Computed values

DD-PBE0 + transition-state theory with r²SCAN prefactors predicts that H interstitial defect in a low-density amorphous InGaZnO4 network (5.24 g cm⁻³) (168-atom supercell, sample 1) (remark: a learned potential made the glass; the activation energy is too high, to judge by measurements) has a trap-limited defect diffusivity at 100 °C as log10(D in cm²/s), EF at the CBM, trapping in charge state -1 of -29.4, a trap-limited defect diffusivity at 200 °C as log10(D in cm²/s), EF at the CBM, trapping in charge state -1 of -23.3, a trap-limited defect diffusivity at 300 °C as log10(D in cm²/s), EF at the CBM, trapping in charge state -1 of -19.4 and a trap-limited defect diffusivity at 400 °C as log10(D in cm²/s), EF at the CBM, trapping in charge state -1 of -16.6. HSE06 (relaxed in HSE06) + transition-state theory with r²SCAN prefactors predicts that oxygen vacancy in amorphous mixed In–Ga oxide, metal ratio In:Ga = 1:2 (180-atom supercell, sample 4) (remark: a learned potential made the glass; not checked against measurements; corrected for the glass's own relaxation) has a trap-limited defect diffusivity at 100 °C as log10(D in cm²/s), EF at the CBM, trapping in charge state 0 of -20.0, a trap-limited defect diffusivity at 200 °C as log10(D in cm²/s), EF at the CBM, trapping in charge state 0 of -15.9, a trap-limited defect diffusivity at 300 °C as log10(D in cm²/s), EF at the CBM, trapping in charge state 0 of -13.2 and a trap-limited defect diffusivity at 400 °C as log10(D in cm²/s), EF at the CBM, trapping in charge state 0 of -11.4. r²SCAN + transition-state theory predicts that hydrogen interstitial (H_i) in a-In-Ga-Zn-O with In:Ga:Zn = 2:1:1 (171-atom supercell, sample 6) (remark: a learned potential made the glass; the activation energy is too high, to judge by measurements) has a base-10 logarithm of the defect diffusivity in cm²/s at 100 °C in the +1 charge state of -17.3 and a base-10 logarithm of the defect diffusivity in cm²/s at 200 °C in the +1 charge state of -14.3. DD-PBE0 + transition-state theory with r²SCAN prefactors predicts that hydrogen interstitial (H_i) in a-In-Ga-Zn-O with In:Ga:Zn = 1:3:6 (154-atom supercell, sample 1) (remark: a learned potential made the glass; the activation energy is too high, to judge by measurements) has a trap-limited defect diffusivity at 100 °C as log10(D in cm²/s), EF at the CBM, trapping in charge state -1 of -22.9, a trap-limited defect diffusivity at 200 °C as log10(D in cm²/s), EF at the CBM, trapping in charge state -1 of -18.4, a trap-limited defect diffusivity at 300 °C as log10(D in cm²/s), EF at the CBM, trapping in charge state -1 of -15.3 and a trap-limited defect diffusivity at 400 °C as log10(D in cm²/s), EF at the CBM, trapping in charge state -1 of -13.2. HSE06 + transition-state theory with r²SCAN prefactors gives hydrogen interstitial (H_i) in a-In-Ga-Zn-O with In:Ga:Zn = 2:1:2 (161-atom supercell, sample 7) (remark: a learned potential made the glass; the activation energy is too high, to judge by measurements) a base-10 logarithm of the defect diffusivity in cm²/s at 100 °C in the +1 charge state of -18.3, a base-10 logarithm of the defect diffusivity in cm²/s at 200 °C in the +1 charge state of -14.6, a base-10 logarithm of the defect diffusivity in cm²/s at 300 °C in the +1 charge state of -12.2 and a base-10 logarithm of the defect diffusivity in cm²/s at 400 °C in the +1 charge state of -10.5. HSE06 + transition-state theory with r²SCAN prefactors predicts that oxygen vacancy in amorphous mixed Ga–Zn oxide, metal ratio Ga:Zn = 1:5 (mean of the samples) (remark: a learned potential made the glass; not checked against measurements) has a trap-limited defect diffusivity at 100 °C as log10(D in cm²/s), EF at the CBM, trapping in charge state 0 of -24.8. DD-PBE0 + transition-state theory with r²SCAN prefactors gives H_i in a-In-Zn-O (In:Zn = 1:5) (150-atom supercell, sample 6) (remark: a learned potential made the glass; the activation energy is too high, to judge by measurements) a base-10 logarithm of the defect diffusivity in cm²/s at 100 °C in the +1 charge state of -14.0 and a base-10 logarithm of the defect diffusivity in cm²/s at 200 °C in the +1 charge state of -11.4. HSE06 (relaxed in HSE06) + transition-state theory with r²SCAN prefactors predicts that interstitial H in amorphous In2O3 (in cells of 150 atoms) (150-atom supercell, sample 5) (remark: a learned potential made the glass; the activation energy is too high, to judge by measurements on In-Ga-Zn oxides) has a base-10 logarithm of the defect diffusivity in cm²/s at 100 °C in the +1 charge state of -16.6, a base-10 logarithm of the defect diffusivity in cm²/s at 200 °C in the +1 charge state of -13.2, a base-10 logarithm of the defect diffusivity in cm²/s at 300 °C in the +1 charge state of -11.0 and a base-10 logarithm of the defect diffusivity in cm²/s at 400 °C in the +1 charge state of -9.5.